AlHTe (space group Pbca) was studied in r2SCAN, where its average electron effective mass equals 0.38 m0.

Within HSE06, InAl2Sb3 (space group Cc) is found to have a calculated direct gap E_g^dir of 1.62 eV and a calculated band gap in the presence of spin-orbit coupling of 1.39 eV.

Within r2SCAN, Fe2CoNi (space group P4/mmm) is found to have a formation energy from the elements of -0.1 eV atom⁻¹.

Pt2TiO6 (space group P2/m) was studied in HSE06, where its mean atomic volume equals 16 Å^3/atom.

Within HSE06, Al2(CN2)3 (space group R-3c) is found to have a magnetic moment of 0.0 Bohr magnetons per atom.

ScHf3Zr2CuTe2 (space group Amm2) was studied in r2SCAN+rVV10, where its volumetric mass density equals 9.54 g/cc, its E_compound − E_competing phases equals 34 meV per atom, its cohesive energy of the solid equals 5.63 eV atom⁻¹ and its electronic DOS g(E_F) equals 0.59 per eV per atom.

Fe3Al (space group Fm-3m) was studied in r2SCAN, where its mean atomic volume equals 12 Å^3/atom.

CaY3Te4 (space group Pm-3m) was studied in r2SCAN+rVV10, where its mean atomic volume equals 29 Å^3/atom.

Mg2Au (space group P6222) was studied in r2SCAN, from the optical spectrum, where its free-carrier plasma energy equals 6.38 eV.

Within HSEsol, YTiWO5N (space group Pna21) is found to have a magnetic moment of 0.0 Bohr magnetons per atom.

Cs3NaHf2O6 (space group Ima2) was studied in r2SCAN, where its shear modulus equals 18 GPa and its elastic modulus (E) equals 47 GPa.

Ti2O3 (space group Fddd) was studied in r2SCAN+U with independent particles and r2SCAN+U's gap, at long wavelengths, where its long-wavelength birefringence in the independent-particle approximation equals 0.571 and its long-wavelength refractive index (IPA) equals 3.76.